bcc W Σ13 (431)[-111] symmetric tilt grain boundary containing B, 1.02 nm² per solute atom by DFT-PBEsol (remark: the same calculation in r2SCAN missed its lab check) -> segregation energy at the most stable site, relative to an interstitial site in bulk W (negative = favorable segregation) -3.23 eV